- calcium lanthanum telluride (CaLa₂Te₃) (space group #164): DFT (LDA) E_form -1.6 eV atom⁻¹
- intermetallic Ca₃Mg₃Ag₂Au₄ (space group #8): DFT (PBEsol) E_form -0.5 eV atom⁻¹
- HfSSe (space group P3m1): r2SCAN+D3(BJ) E_form -1.5 eV atom⁻¹
- titanium indium nitride (TiIn₄N₅) (space group #119): hybrid DFT (HSE06) E_form -0.2 eV atom⁻¹
- yttrium nickel mercury germanide (YNiHgGe₂) (space group #119): optB86b-vdW E_form -0.3 eV atom⁻¹
- zirconium titanium nitride (Zr₃Ti₅N₄) (space group #44): hybrid DFT (HSE06) E_form -1.3 eV atom⁻¹
- Sr₉PN₅ (space group #8): hybrid DFT (HSE06) E_form -0.5 eV atom⁻¹
- intermetallic WMoIrRu (space group #47): hybrid DFT (HSE06) (remark: doubtful: it includes the strain energy of another functional's geometry) E_form -0.1 eV atom⁻¹
- Ti5Pd (space group P4/mmm): vdW-DF-cx (remark: doubtful: it includes the strain energy of another functional's geometry) E_form -0.2 eV atom⁻¹
- Ba₂Sb₂O₇ (space group #74): DFT (r2SCAN) E_form -2.2 eV atom⁻¹
- In2Te3 (space group I41md): r2SCAN+D3(BJ)-ATM+SOC (remark: doubtful: it includes the strain energy of another functional's geometry) E_form -0.4 eV atom⁻¹; vs measured: In2Te3 (cubic, F-43m): formation enthalpy -191 kJ/mol
- intermetallic FeCo₂Pt₆Ni₃ (space group #12): optB88-vdW (remark: doubtful: it includes the strain energy of another functional's geometry) E_form -0.1 eV atom⁻¹
- zirconium titanium nitride (Zr₂TiN) (space group #194): MS-PBEl E_form -0.8 eV atom⁻¹
- intermetallic NaSrCdBi (space group #216): DFT (r2SCAN) E_form -0.6 eV atom⁻¹
- intermetallic CrMoNi₁₀ (space group #139): DFT (r2SCAN) (remark: doubtful) E_form 0.0 eV atom⁻¹
- TaGe2 (space group P4/nmm): DFT (r2SCAN) E_form -0.1 eV atom⁻¹